Calculated properties

a hexagonal wurtzite Al0.75Y0.25N(0001) slab between the Hf-terminated (111) surfaces of two HfN electrodes shorted together (8-cation-layer monodomain film, minority cations ordered in zigzag chains, sharp interfaces, NaCl-type HfN electrodes strained to the film lattice, layer index increasing in the direction of the polarization) was studied in r²SCAN+rVV10 (remark: not checked against measurements), where its mean cation Bader charge in cation plane 1 equals 2.26 e, its mean cation Bader charge in cation plane 2 equals 2.27 e, its mean cation Bader charge in cation plane 3 equals 2.28 e, its mean cation Bader charge in cation plane 4 equals 2.28 e, its mean cation Bader charge in cation plane 5 equals 2.28 e and its mean cation Bader charge in cation plane 6 equals 2.28 e.
Within DD-PBE0 on HSE06 geometries, the Hf–Hf complex (Hf_Al–Hf_Al) in wurtzite AlN (charge +1, spin 1/2, about Cs symmetry, nucleus: Al with 4 N at 1.85 to 1.90 Å, 3.24 Å from the atom with the most spin) (remark: the isotropic part lacks core polarization) is found to have an isotropic ²⁷Al hyperfine coupling a of 13.3 MHz and an axial ²⁷Al hyperfine coupling b (A∥ = a + 2b) of 0.95 MHz.
Ag diffusion via vacancies in cubic IrAl (Pm-3m) (substitutional on the Ir site, paired with V_Ir) was studied in optB86b-vdW on r²SCAN geometries (remark: not checked against measurements; an upper bound; activation energies built on it missed their lab check), where its migration barrier (in all three dimensions) equals 4.32 eV and its top of the highest hop in which the guest moves (above the lowest guest-vacancy pair) equals 2.58 eV.
the reaction Ir(cod)(Cp)* → Ir(cyclo[CCHCHCHCH])(cod)* + H* on Ir(211) precovered with 7.7 CO per nm² (1.82 nm² cell, cod: 1,5-cyclooctadiene) was studied in RPBE//rev-vdW-DF2 (remark: the saddle has no imaginary mode on a rigid slab; the barrier may be too low, as DFT didn't follow the whole path; the clean surface was searched harder than the layer; it binds differently on the clean surface; the clean surface's value is doubtful), where its energy of the transition state less that on the clean surface, both relative to the gas equals 1.81 eV.
A surface C atom (bonded to 3 H, and to O of the adsorbate; 0.7 Å above the adsorbate-free surface's top heavy atom) beside reacted H2O (split into CH4O (with CH3 from the slab, with no bond to the surface) and H (on O)) on (101) face of alpha-cristobalite (SiO2) bearing 4.9 OCH3 groups per square nanometer (surface concentration Γ = 0.61 nm⁻²) was studied in r²SCAN+rVV10 (remark: other products may be lower), where its bond length C-H equals 1.09 Å and its bond length C-O (to the adsorbate) equals 1.43 Å.
Within DD-r²SCAN, the Zn–Li complex (Zn_Ga–Li_i) in monoclinic Ga2O3 (lowest-energy configuration for each charge state) (remark: not checked against measurements) is found to have a relaxation volume (charge 0) of 8.6 Å³, a slope of the formation energy with tensile biaxial strain in the (001) plane (charge 0) of -210 meV/% and a slope of the formation energy with tensile strain under uniaxial stress along [100] (charge 0) of -120 meV/%.
the reaction Al(CH3)* → Al* + CH3* on Al-terminated Al3Ti(110) precovered with 5.7 Al(CH3) per nm² (1.4 nm² cell) was studied in harmonic transition-state theory on rev-vdW-DF2 (remark: this method missed its lab check on clean surfaces' barriers; the layer rearranges into a lower form than its reference; the layer has a lower arrangement that the search missed; the barrier may be too high, as the path starts above the reactants' lowest state; the saddle has no imaginary mode on a rigid slab; the search may have missed a lower arrangement of the layer), where its log10 of the backward rate constant in s⁻¹ (300 °C, per site at unit coverages) equals 6.8.
The La–Nb complex (La_Hf–Nb_Hf) in baddeleyite-type HfO2 (charge +2, spin 1, about C1 symmetry, nucleus: Hf with 7 O at 2.02 to 2.51 Å, 6.39 Å from the atom with the most spin) was studied in r²SCAN on HSE06 geometries, where its net spin on the atom (in its Voronoi cell) equals -0.012 electrons.
Within r²SCAN+rVV10 on rev-vdW-DF2 geometries, an ordered monolayer of the carboxylic acid C19H38O2 (R-COOH → RCOO* + ½ H2, R = octadecyl) on unmodified aluminum (111) (molecules packed at 4.15 per nm², 2 to a cell) (remark: not checked against measurements; a thicker slab binds a little more weakly) is found to have a reaction energy per molecule (from the uncoated surface and the gas, negative if favourable) of -3.26 eV.
interstitial oxygen near the interface between amorphous HfO2 and the underlying amorphous In3GaZn2O8 (0.5 Å from interface 2 inside amorphous In3GaZn2O8, coordinated by 1 Hf + 1 O + 2 Zn in the 0 charge state and by 2 Hf + 1 Zn in the -2 state) was studied in HISS (remark: one site in one model; includes a wider rearrangement of the stack; the defect moves or rebonds away from this site; the same calculation in HSE06 missed its lab check), where its effective correlation energy U (charge -1) equals -1.25 eV.
Experimentally, Co (Fm-3m) has a mean surface energy of 1.95 J/m² (solid at melting point). Within RPBE on rescaled PBEsol geometries, the (331) surface of Co (Fm-3m) (unreconstructed, vicinal to (111)) (remark: not checked against measurements) is found to have a surface energy of 2.14 J/m².
the reaction Co(iPr-amd)2* → Co(CH3CH(CH3)NC(CH2)NCH(CH3)CH3)(iPr-amd)* + H* on Si-terminated CoSi2(111) precovered with 4.0 CH3 per nm² (1.49 nm² cell, iPr-amd: N,N'-diisopropylacetamidinate) was studied in r²SCAN+rVV10//rev-vdW-DF2 (remark: the same calculation in rev-vdW-DF2 missed its lab check on clean surfaces' barriers; may be bound too weakly, as this method favours another spin), where its activation barrier from the adsorbed reactant equals 1.48 eV and its energy of the transition state relative to the gas-phase reactant equals 0.55 eV.